Calculated properties

## tetragonal Ir3CuZn4 (I4/mmm)
SG4 results
density of states within about 0.2 eV of the Fermi level: 0.401 states/eV per atom

## tetragonal ordered TaW0.8Mo0.2 (101) surface (P4/mmm), t_film = 12.6 Å
rev-vdW-DF2 results
density of states within about 0.2 eV of the Fermi level: 0.727 states/eV per atom

## rhombohedral Ta2Mo5 (R-3m)
HSE12s results
density of states within about 0.2 eV of the Fermi level: 0.351 states/eV per atom

## cubic MgCe (Pm-3m)
BEEF-vdW results
density of states within about 0.2 eV of the Fermi level: 3.778 states/eV per atom
mean Fermi velocity: 0.878 10⁵ m/s

## tetragonal VNi2Ga (110) surface (P4/mmm), t_film = 3.7 Å
DFT (LDA) results
density of states within about 0.2 eV of the Fermi level: 1.150 states/eV per atom

## cubic CoNiAs (F-43m)
DFT-r2SCAN results
density of states within about 0.2 eV of the Fermi level: 0.741 states/eV per atom
mean Fermi velocity: 3.137 10⁵ m/s

## tetragonal NbRu3Ge2 (110) surface (P4/mmm), t_film = 10.6 Å
r2SCAN+D3(BJ)+SOC results
density of states within about 0.2 eV of the Fermi level: 0.401 states/eV per atom

## orthorhombic La3AuAg3 (100) surface (Imm2), t_film = 5.6 Å
DFT-PBEsol results
density of states within about 0.2 eV of the Fermi level: 0.832 states/eV per atom

## orthorhombic Ti2NbGe6 (001) surface (C222), t_film = 6.7 Å
r2SCAN+D3(BJ) results
density of states within about 0.2 eV of the Fermi level: 0.916 states/eV per atom

## hexagonal ordered Ti2Ga0.5Al0.5N (11-20) surface (P-6m2), t_film = 5.9 Å
DFT (LDA) results
density of states within about 0.2 eV of the Fermi level: 0.701 states/eV per atom

## orthorhombic LaCo2Zn5 (010) surface (Immm), t_film = 7.2 Å
DFT (LDA) results
remark: doubtful
density of states within about 0.2 eV of the Fermi level: 0.609 states/eV per atom

## tetragonal Zr2AgIn (P4/mmm)
HLE17 results
density of states within about 0.2 eV of the Fermi level: 0.861 states/eV per atom
mean Fermi velocity: 3.242 10⁵ m/s

## tetragonal MgZrAg (110) surface (P4/nmm), t_film = 11.6 Å
DFT-PBEsol results
density of states within about 0.2 eV of the Fermi level: 0.772 states/eV per atom

## SrNiCuSi (P-6m2), (11-20) surface, 6.1 Å film
DFT-HSE06 results
density of states within about 0.2 eV of the Fermi level: 0.585 states/eV per atom

## hexagonal Co4PtNi (P6/mmm)
DFT-HSE06 results
remark: doubtful: the cells may be in different spin or electronic states, so their differences needn't come from the stated change
density of states within about 0.2 eV of the Fermi level: 0.338 states/eV per atom
spin polarisation near the Fermi level: -38.63 %
largest spin moment on one atom: 2.209 μB

## YRhIn (P-62m)
DFT (LDA) results
density of states within about 0.2 eV of the Fermi level: 0.671 states/eV per atom

## cubic SrCaAuAg (110) surface (F-43m), t_film = 7.9 Å
DFT-HSE06 results
density of states within about 0.2 eV of the Fermi level: 0.564 states/eV per atom

## monoclinic Sc3SiTe2 (010) surface (C2/m), t_film = 12.0 Å
SG4 results
density of states within about 0.2 eV of the Fermi level: 0.622 states/eV per atom

## tetragonal Sc2Cu2In (100) surface (P4/mbm), t_film = 14.3 Å
DFT-HSE06 results
density of states within about 0.2 eV of the Fermi level: 0.653 states/eV per atom

## Sn5Te6 (C2/m), (110) surface, 18.6 Å film
v2-sregTM results
density of states within about 0.2 eV of the Fermi level: 0.531 states/eV per atom

## monoclinic ScNi8P2 (001) surface (C2/m), t_film = 6.7 Å
DFT-r2SCAN results
density of states within about 0.2 eV of the Fermi level: 0.610 states/eV per atom

## SrNi2Ga2, slab model of the (101) surface, ca. 12 Å thick, in the ordered crystal's own setting, outermost Ga sites occupied by Al
DFT-HSE06 results
density of states within about 0.2 eV of the Fermi level: 0.397 states/eV per atom

## orthorhombic Pd2Al (100) surface (Pnma), t_film = 8.1 Å
HISS+SOC results
density of states within about 0.2 eV of the Fermi level: 0.300 states/eV per atom

## hexagonal CrNi5 (10-10) surface (P-62m), t_film = 11.0 Å
DFT-PBEsol results
density of states within about 0.2 eV of the Fermi level: 1.514 states/eV per atom
spin polarisation near the Fermi level: 8.49 %
largest spin moment on one atom: 1.100 μB

## YPd2Au8, slab model of the (100) surface, ca. 7 Å thick, in the ordered crystal's own setting, outermost Au sites occupied by Li
DFT-r2SCAN results
remark: doubtful
density of states within about 0.2 eV of the Fermi level: 0.399 states/eV per atom

## tetragonal SrScP (P4/nmm)
HSE03 results
density of states within about 0.2 eV of the Fermi level: 0.621 states/eV per atom

## ScPtGa (Pnma), (010) surface, 8.7 Å film
DFT-HSE06 results
density of states within about 0.2 eV of the Fermi level: 0.396 states/eV per atom

## tetragonal ordered Ta0.125Nb0.875 (100) surface (I4/mmm), t_film = 6.9 Å
DFT-HSE06 results
remark: doubtful
density of states within about 0.2 eV of the Fermi level: 0.860 states/eV per atom

## orthorhombic VS (010) surface (Pnma), t_film = 6.3 Å
DFT-PBEsol results
density of states within about 0.2 eV of the Fermi level: 0.991 states/eV per atom

## tetragonal Ti2WCu (110) surface (P4/mmm), t_film = 8.9 Å
TASK results
density of states within about 0.2 eV of the Fermi level: 0.876 states/eV per atom

## cubic YbAl3 (Pm-3m)
MS-B86bl results
density of states within about 0.2 eV of the Fermi level: 0.267 states/eV per atom
mean Fermi velocity: 10.15 10⁵ m/s

## BaGeAs, slab model of the (11-20) surface, roughly 9 Å in thickness, outermost As sites occupied by Sb
DFT-PBEsol results
density of states within about 0.2 eV of the Fermi level: 0.383 states/eV per atom